Simulation summary

DFT-r2SCAN predicts that LaCu2Sn2 [P4/nmm] has an occupation n_5d per La atom of 2.2, a DOS-weighted average of E − EF over occupied La 5d states of -2.27 eV, an occupation n_4f per La atom of 0.2, a DOS-weighted average of E − EF over occupied La 4f states of -1.58 eV, an occupation n_3d per Cu atom of 9.7 and a DOS-weighted average of E − EF over occupied Cu 3d states of -3.29 eV.

DFT-r2SCAN gives Na4Si2S5 [#2] an occupation n_3p per Si atom of 2.3, an occupation n_3p per S atom of 4.9 and a centre of gravity of the occupied S 3p states with respect to the top of the valence band of -2.00 eV.

DFT-r2SCAN gives ThOsSi3 [#107] an occupation n_6d per Th atom of 2.7, a DOS-weighted average of E − EF over occupied Th 6d states of -3.69 eV, an occupation n_5f per Th atom of 0.6, a DOS-weighted average of E − EF over occupied Th 5f states of -2.05 eV, an occupation n_5d per Os atom of 7.3 and a DOS-weighted average of E − EF over occupied Os 5d states of -3.23 eV.

r2SCAN+rVV10 gives La5AsS4 [#139] an occupation n_5d per La atom of 2.0, an occupation n_4f per La atom of 0.2, a DOS-weighted average of E − EF over occupied La 4f states of -2.39 eV, an occupation n_4s per As atom of 1.4, a DOS-weighted average of E − EF over occupied As 4s states of -10.52 eV and an occupation n_4p per As atom of 3.7.

DFT-r2SCAN predicts that FeCo3Al2 [#123] has an occupation n_3d per Fe atom of 6.6, a DOS-weighted average of E − EF over occupied Fe 3d states of -3.35 eV, an occupation n_3d per Co atom of 8.0, a DOS-weighted average of E − EF over occupied Co 3d states of -2.15 eV, an occupation n_3p per Al atom of 2.4 and a DOS-weighted average of E − EF over occupied Al 3p states of -4.27 eV.

DFT-r2SCAN predicts that La2MgZn4In3 [P-4m2] has an occupation n_5s per In atom of 1.4, a DOS-weighted average of E − EF over occupied In 5s states of -5.87 eV, an occupation n_5p per In atom of 3.0 and a DOS-weighted average of E − EF over occupied In 5p states of -2.29 eV.

DFT-r2SCAN gives InHf4N2S [#187] an occupation n_2p per N atom of 4.0, a DOS-weighted average of E − EF over occupied N 2p states of -6.22 eV, an occupation n_3p per S atom of 4.5 and a DOS-weighted average of E − EF over occupied S 3p states of -6.16 eV.

r2SCAN+rVV10 gives C14H16F3NO2 [#2] an occupation n_2p per N atom of 3.7, a centre of gravity of the occupied N 2p states with respect to the top of the valence band of -6.85 eV, an occupation n_2p per F atom of 5.1 and a centre of gravity of the occupied F 2p states with respect to the top of the valence band of -5.74 eV.

DFT-r2SCAN predicts that Nb12In3Sb [#47] has an occupation n_4d per Nb atom of 4.3, a DOS-weighted average of E − EF over occupied Nb 4d states of -1.74 eV, an occupation n_5s per In atom of 1.0, a DOS-weighted average of E − EF over occupied In 5s states of -6.48 eV, an occupation n_5p per In atom of 2.3 and a DOS-weighted average of E − EF over occupied In 5p states of -2.52 eV.

r2SCAN+rVV10 predicts that Ba6Sb2PI3 [#12] has an occupation n_3p per P atom of 5.0, a centre of gravity of the occupied P 3p states with respect to the top of the valence band of -0.63 eV, an occupation n_5p per I atom of 5.7 and a centre of gravity of the occupied I 5p states with respect to the top of the valence band of -3.70 eV.

DFT-r2SCAN gives ScMo2Fe9 [#166] an occupation n_3d per Sc atom of 1.9, a DOS-weighted average of E − EF over occupied Sc 3d states of -2.03 eV, an occupation n_4d per Mo atom of 5.3, a DOS-weighted average of E − EF over occupied Mo 4d states of -2.34 eV, an occupation n_3d per Fe atom of 6.8 and a DOS-weighted average of E − EF over occupied Fe 3d states of -2.49 eV.

DFT-r2SCAN predicts that Y2Pd5Zn2In [P4/mbm] has an occupation n_4d per Y atom of 2.0, a DOS-weighted average of E − EF over occupied Y 4d states of -3.03 eV, an occupation n_4d per Pd atom of 9.4, a DOS-weighted average of E − EF over occupied Pd 4d states of -3.41 eV, an occupation n_3d per Zn atom of 9.9 and a DOS-weighted average of E − EF over occupied Zn 3d states of -7.82 eV.

r2SCAN+rVV10 predicts that Cs2KHgCl5 [#36] has an occupation n_3p per Cl atom of 5.7 and a centre of gravity of the occupied Cl 3p states with respect to the top of the valence band of -0.98 eV.

DFT-r2SCAN predicts that Ca2MgAuN [#123] has an occupation n_5d per Au atom of 9.9, a DOS-weighted average of E − EF over occupied Au 5d states of -4.60 eV, an occupation n_2p per N atom of 4.9 and a DOS-weighted average of E − EF over occupied N 2p states of -2.70 eV.

r2SCAN+rVV10 gives KC6HO4Cl2·2H2O [#14] an occupation n_2p per O atom of 4.7, a centre of gravity of the occupied O 2p states with respect to the top of the valence band of -4.26 eV, an occupation n_3p per Cl atom of 5.0 and a centre of gravity of the occupied Cl 3p states with respect to the top of the valence band of -3.61 eV.

DFT-r2SCAN predicts that YMgAgGa [#216] has an occupation n_4p per Ga atom of 2.9 and a DOS-weighted average of E − EF over occupied Ga 4p states of -2.29 eV.